Simulation summary

CuInP2S6-type monolayer CuInP2S6, at +1% biaxial strain, uniform polarization reversal at fixed lattice, starting with the dipole pointing up, s is the path length over all atoms; r2SCAN+rVV10 (remark: not checked against measurements); energy relative to the start at s = 0.28 Å 32.3 meV per 10-atom cell; energy relative to the start at s = 0.65 Å 124.7 meV per 10-atom cell; energy relative to the start at s = 1.02 Å 207.1 meV per 10-atom cell; energy relative to the start at s = 1.45 Å 264.0 meV per 10-atom cell; energy relative to the start at s = 1.69 Å 259.2 meV per 10-atom cell; energy relative to the start at s = 1.95 Å 241.6 meV per 10-atom cell